Computed values

compound, system, functional, remark, result
the gas-phase protolysis W(NH2)3F3 + NH3 → W(NH2)4F2 + HF, -, CCSD(T)//ωB97X-D3(BJ), the same calculation in ωB97M-V missed its lab check on transition metals' reaction enthalpies, ΔH_rxn at 298 K 80.9 kJ/mol
gas-phase ligand exchange Ir(hfac)(CO)2 + BH3 → IrH(CO)2 + BH2OC(CF3)(CHC(CF3)(O)), hfac: hexafluoroacetylacetonate, PW6B95-D3(BJ)//ωB97X-D3(BJ), not checked against measurements, ΔH_rxn at 298 K 23.0 kJ/mol
gas-phase ligand exchange between InF3 and In(CH3)3 to form In(CH3)F2 and In(CH3)2F, -, CCSD(T)//ωB97X-D3(BJ), not checked against measurements, ΔH_rxn at 298 K -83.2 kJ/mol
abstraction reaction ReCl5 + CH3 → ReCl4 + CH3Cl in the gas phase, -, CCSD(T)//ωB97X-D3(BJ), the same calculation in ωB97M-V missed its lab check on transition metals' reaction enthalpies; strong spin-orbit coupling is left out, ΔH_rxn at 298 K -84.8 kJ/mol
W(OH)Br4 + H2O → W(OH)2Br3 + HBr (gas-phase protonolysis), -, PBE0-D3(BJ)//ωB97X-D3(BJ), the same calculation in ωB97M-V missed its lab check on transition metals' reaction enthalpies; strong spin-orbit coupling is left out, ΔH_rxn at 298 K -0.8 kJ/mol
homogeneous gas reaction PtCl2(CO)2 + SiHCl → Pt(SiHCl2)Cl(CO)2 (bond insertion), -, PW6B95-D3(BJ)//ωB97X-D3(BJ), the same calculation in ωB97M-V missed its lab check on transition metals' reaction enthalpies, ΔH_rxn at 298 K -311.4 kJ/mol
gas-phase ligand exchange SiH2I2 + Al(N(CH3)2)3 → SiHI2N(CH3)2 + AlH(N(CH3)2)2, -, r2SCAN-D4//ωB97X-D3(BJ), not checked against measurements, ΔH_rxn at 298 K 6.0 kJ/mol
gas-phase reaction MoO2(acac)2 + C6H5OH → MoO2(OC6H5)(acac) + Hacac, "second reactant: a molecular model of a phenolic hydroxyl; surface modeled: an oxidised carbon mask, or a resist; Hacac: acetylacetone (enol), acac: acetylacetonate", ωB97M-V//ωB97X-D3(BJ), not checked against measurements, ΔH_rxn at 298 K 25.2 kJ/mol; ΔG of reaction at 100 °C and 1 bar 19.5 kJ/mol; ΔG of reaction at 200 °C and 1 bar 18.5 kJ/mol; ΔG of reaction at 300 °C and 1 bar 17.6 kJ/mol; ΔG of reaction at 400 °C and 1 bar 16.9 kJ/mol
SiHF3 + H2 → SiH2F2 + HF (gas-phase protonolysis), -, r2SCAN-D4//ωB97X-D3(BJ), -, ΔH_rxn at 298 K 156.9 kJ/mol
gas-phase ligand exchange Ni(acac)2 + AlH(CH3)2 → NiH(acac) + Al(acac)(CH3)2, acac: acetylacetonate, PW6B95-D3(BJ)//ωB97X-D3(BJ), not checked against measurements; a ground state's spin is unsure, ΔH_rxn at 298 K -88.6 kJ/mol
gas-phase reaction CH3CH2NH2 → C2H4 + NH3, -, RPBE//PBE0-D3(BJ), -, enthalpy of reaction at 298 K 41.9 kJ/mol
NiHCl + H2 → NiH2 + HCl (gas-phase protonolysis), -, PW6B95-D3(BJ)//ωB97X-D3(BJ), the same calculation in ωB97M-V missed its lab check on transition metals' reaction enthalpies; a ground state's spin is unsure, ΔH_rxn at 298 K 140.7 kJ/mol
Ga(OH)2F + H2O → Ga(OH)3 + HF (gas-phase protonolysis), -, r2SCAN-D4//ωB97X-D3(BJ), -, ΔH_rxn at 298 K 28.2 kJ/mol
gas-phase ligand exchange CrO2Cl2 + (CH3)2NNH2 → CrO2(CH3N(CH3)NH)Cl + HCl, -, ωB97M-V//ωB97X-D3(BJ), this method missed its lab check on transition metals' reaction enthalpies, ΔH_rxn at 298 K -45.5 kJ/mol; ΔG of reaction at 100 °C and 1 bar -32.0 kJ/mol; ΔG of reaction at 200 °C and 1 bar -28.4 kJ/mol; ΔG of reaction at 300 °C and 1 bar -24.9 kJ/mol; ΔG of reaction at 400 °C and 1 bar -21.6 kJ/mol
the gas-phase oxidative addition Ru(CO)4 + HBr → RuHBr(CO)4, -, PW6B95-D3(BJ)//ωB97X-D3(BJ), the same calculation in ωB97M-V missed its lab check on transition metals' reaction enthalpies, ΔH_rxn at 298 K -146.1 kJ/mol
gas-phase ligand exchange between NiHCl and AlH3 to form NiH2 and AlH2Cl, -, r2SCAN-D4//ωB97X-D3(BJ), not checked against measurements; a ground state's spin is unsure, ΔH_rxn at 298 K -18.5 kJ/mol
the gas-phase silylation Ta(CH3)3Cl2 + Si2H6 → Ta(SiH3)(CH3)2Cl2 + SiH3CH3, -, r2SCAN-D4//ωB97X-D3(BJ), not checked against measurements, ΔH_rxn at 298 K 0.1 kJ/mol
the gas-phase abstraction TaF5 + GeH3 → TaF4 + GeH3F, -, CCSD(T)//ωB97X-D3(BJ), the same calculation in ωB97M-V missed its lab check on transition metals' reaction enthalpies; strong spin-orbit coupling is left out, ΔH_rxn at 298 K 50.9 kJ/mol
the gas-phase ligand exchange Hf(N(CH3)2)4 + SiCl4 → Hf(N(CH3)2)3Cl + SiCl3N(CH3)2, -, PBE0-D3(BJ)//ωB97X-D3(BJ), not checked against measurements, ΔH_rxn at 298 K -106.8 kJ/mol
gas-phase protolysis InCp + N2H4 → In(NH2NH) + CpH, -, CCSD(T)//ωB97X-D3(BJ), -, ΔH_rxn at 298 K 115.9 kJ/mol
gas-phase ligand exchange between Ta(CH3)Cl4 and Al(CH3)3 to form Ta(CH3)2Cl3 and Al(CH3)2Cl, -, PW6B95-D3(BJ)//ωB97X-D3(BJ), not checked against measurements, ΔH_rxn at 298 K -31.5 kJ/mol
the gas-phase abstraction Pt(MeCp)(CH3)3 + Br → Pt(MeCp)(CH2)(CH3)2 + HBr, -, PBE0-D3(BJ)//ωB97X-D3(BJ), the same calculation in ωB97M-V missed its lab check on transition metals' reaction enthalpies, ΔH_rxn at 298 K 44.5 kJ/mol
homogeneous gas reaction WCl5 + GeH2 → W(GeH2Cl)Cl4 (bond insertion), -, PBE0-D3(BJ)//ωB97X-D3(BJ), the same calculation in ωB97M-V missed its lab check on transition metals' reaction enthalpies; strong spin-orbit coupling is left out; the bond is only partly broken in the product, ΔH_rxn at 298 K -195.5 kJ/mol
the gas-phase oxidative addition Rh(CH2CHCH2)(CO)2 + Cl2 → Rh(CH2CHCH2)Cl2(CO)2, -, r2SCAN-D4//ωB97X-D3(BJ), the same calculation in ωB97M-V missed its lab check on transition metals' reaction enthalpies, ΔH_rxn at 298 K -212.9 kJ/mol